- Ir(111) (clean surface), surface Ir atom (bonded to 9 Ir, and to 2 O of the adsorbate; 0.1 Å above the adsorbate-free surface's top heavy atom) beside the adsorbed product of the step O2 → O* + O* (O2 dissociates at its O-O bond), θ = 0.98 nm⁻²: RPBE ΔSCF on r²SCAN+rVV10 geometries (remark: the product may have lower forms) Ir 4f7/2 binding energy (referenced to the Fermi level, calibrated to one measured line) 60.82 eV, binding energy offset of the iridium 4f7/2 photoemission peak from the substrate's own peak 0.01 eV